crystal & space group & case & theory & remark & result \\
\hline
NbS2 & C2/m & - & r²SCAN+D3(BJ) & - & V/N 19.3 Å^3/atom \\
Mn2FePb & F-43m & - & DFT-PBEsol & not the ground state & largest on-site spin moment 3.051 μB \\
InAl4SbAs4 & R3m & - & vdW-DF3-opt1 & - & V/N 25.3 Å^3/atom \\
Mg4ZnSe5 & R3m & at 6 GPa & BLYP & - & V/N 24.4 Å^3/atom \\